First-principles data

Within r2SCAN+DMFT at 600 K, paramagnetic, Al6 Be1 Na1 Ni4 O18 (space group No. 11) (double counting: following, kelvin: 600) (remark: probably too wide) is found to have a paramagnetic DMFT band gap of 1.8 eV. Gd3 In5 O12 (space group No. 164) was studied in hybrid DFT (HSE06), where its calculated direct band gap equals 2.53 eV. Hf1 La1 Mn1 O5 (space group No. 5) was studied in r2SCAN+U, where its cell volume per atom equals 12.1 A^3/atom. Within DFT (r2SCAN), N4 W1 Y2 (space group No. 14) is found to have a cell volume per atom of 14.1 A^3/atom.